Calculated properties

We ran r2SCAN meta-GGA on a randomly substituted solid solution of Ni1−xAlx (x = 0.746) in Fm-3m, #225 and found that its average volume per atom is 13.8 A^3/atom. When the point defect O_As in As2La in Cc, #9 (site 4a at 0.2 0.38 0.1) is calculated with r2SCAN with HSE06 band edges, the zero-phonon transition energy for electron capture by the q = 0 defect is 0.68 eV, the relaxation energy for electron capture in charge state 0 is 0.45 eV, the mean energy of the phonons coupled to electron capture by a center of charge 0 is 13 meV, the Huang–Rhys factor S (lower bound, electron capture, q = 0) is 34.8 and the classical activation energy for non-radiative electron capture by a centre of charge 0 is 0.03 eV. We ran PBE0 on the (Zn_Al–Va_N) defect complex in AlN and found that its (+/2+) level relative to the valence band maximum is 1.76 eV, its (0/+) level relative to the valence band maximum is 1.83 eV, its acceptor ionization energy (-/0) is 5.26 eV and its (2-/-) level relative to the valence band maximum is 5.83 eV. When Ni2Te in P-3m1, #164 is calculated with r2SCAN+rVV10, the layer strain upon isolation from the bulk is 0.0 %, the bulk interlayer spacing is 7.43 angstrom and the distance of closest approach between atoms of different layers is 3.90 angstrom. We ran HSE06 on a learned potential's paths on vacancy-mediated Zn self-diffusion in 6H-SZn (ion charge: 2, path: the easiest) and found that its activation energy for migration is 1.19 eV. We ran r2SCAN+rVV10 with HSE06 band edges on the point defect Va_Bi in BiIn3S4 in Cc, #9 (in the growth that favours it most) (remark: further charges may be stable) and found that its ΔEf(q = +1) with the Fermi energy at the VBM is -0.23 eV, its ΔEf(q = -1) with the Fermi energy at the VBM is 1.75 eV and its ΔEf(q = -2) with the Fermi energy at the VBM is 3.62 eV. We ran r2SCAN meta-GGA on the neutral point defect Va_Pt in HfPtSi in Pnma, #62 (Pt-rich) and found that its energy of formation is 3.02 eV. When the point defect H_i in AgAs2Ga3Se2 in P-4m2, #115 is calculated with HSE06 hybrid DFT, the (0/+) level relative to the valence band maximum is 0.94 eV and the donor ionization energy (0/+) is 0.00 eV. We ran HSE06 hybrid DFT on the (10-14) Sb2SnTe4 surface in R-3m, #166 (outermost layer Te, subsurface Sb, from the bulk band edges) and found that its electron affinity χ is 4.17 eV. We ran HSE06 hybrid DFT on the point defect Cu_i in cotunnite-type CaH2 in Pnma, #62 and found that its (2+/3+) level relative to the valence band maximum is 0.20 eV, its (2+/3+) level's depth below the conduction band minimum is 3.85 eV, its (+/2+) level relative to the valence band maximum is 0.74 eV, its (+/2+) level's depth below the conduction band minimum is 3.31 eV, its (-/+) level relative to the valence band maximum is 3.61 eV and its (-/+) level's depth below the conduction band minimum is 0.45 eV. We ran r2SCAN with HSE06 band edges on the point defect S_Hg in BeHgS2 in Pna2_1, #33 and found that its no. of unpaired e⁻ (charge +2) is 0.00, its no. of unpaired e⁻ (charge +1) is 1, its no. of unpaired e⁻ (charge 0) is 0.00, its no. of unpaired e⁻ (charge -1) is 1 and its no. of unpaired e⁻ (charge -2) is 0.00. When the point defect Al_In in AlInP2 in I-42d, #122 (in the growth that favours it most) is calculated with r2SCAN with HSE06 band edges, the ΔEf(q = 0) with the Fermi energy at the VBM is 0.10 eV. When the point defect N_O in AgAlGe2O6 in C2/c, #15 (site 8f at 0.15 0.46 0.47) is calculated with HSE06 hybrid DFT (remark: further charges may be stable), the acceptor ionization energy (-/0) is 1.39 eV and the (-/0) level's depth below the conduction band minimum is 1.85 eV. We ran r2SCAN meta-GGA on the (11-1) surface of PrSc3(BO3)4 in C2/c (ending in O over 2 O) (remark: 4f levels left out) and found that its ESS − EV (filled surface states) is 0.57 eV, its surface LUMO depth below the bulk conduction band minimum is 0.35 eV and its scalar surface stress ½ Tr f (positive if tensile) is 1.8 N/m. We ran r2SCAN with HSE06 band edges on interstitial S in CdBeS2 in Pna21 (in the growth that favours it most) and found that its ΔEf(q = +2) with the Fermi energy at the VBM is 0.91 eV, its ΔEf(q = +1) with the Fermi energy at the VBM is 1.37 eV, its ΔEf(q = 0) with the Fermi energy at the VBM is 2.11 eV, its ΔEf(q = -1) with the Fermi energy at the VBM is 5.82 eV and its ΔEf(q = -2) with the Fermi energy at the VBM is 8.56 eV. We ran r2SCAN+rVV10 on a self-trapped hole (STH) in chalcopyrite MgSb2Sn (remark: no self-trapped carrier was found) and found that its trapping energy is 0.00 eV. When the point defect N_Se in Cu3PSe4 in I-42m, #121 (in the growth that favours it most) is calculated with r2SCAN with HSE06 band edges, the E_form (EF at midgap) is 1.78 eV. When the (110) AlF5Mg surface in Immm, #71 (outermost layer a half layer of F, subsurface F and MgAlF2) is calculated with r2SCAN meta-GGA, the E_surf is 0.54 J/m2. We ran r2SCAN+U on a (103) slab of bavsiite (BaO7Si2V) (outermost layer O, subsurface O, O and BaSiO) and found that its ESS − EV (filled surface states) is 0.69 eV and its scalar surface stress ½ Tr f (positive if tensile) is 0.5 N/m. When the point defect O_i in CdI2-type NiO2 (in equilibrium with the phases into which the crystal would decompose) is calculated with r2SCAN+rVV10 with HSE06 band edges (remark: further charges may be stable), the E_form (EF at midgap) is 1.64 eV. We ran HSE06 hybrid DFT on a random alloy of BaYLaPdO5 in P4/mbm and found that its theoretical E_gap with SO coupling is 4.04 eV, its theoretical smallest direct band-gap energy Eg,dir is 4.30 eV and its theoretical bandgap bowing coefficient b is 0.19 eV. When a (311) slab of magnetite (Fe3O4) in Fd-3m, #227 (outermost layer Fe, subsurface 4 O) is calculated with r2SCAN meta-GGA, the electron work function is 4.51 eV. In experiments on Fe3O4 (magnetite, Fd-3m), the work function is 5.2 eV (approximate value). We ran r2SCAN meta-GGA on the (110) surface of Y4C3 in I-43d (ending in half a plane of C over C and Y) and found that its electron work function is 3.45 eV. We ran r2SCAN meta-GGA on the (0001) AlF6InMg surface in P312, #149 (outermost layer a half layer of In, subsurface 3 F) and found that its scalar surface stress ½ Tr f (positive if tensile) is 0.1 N/m.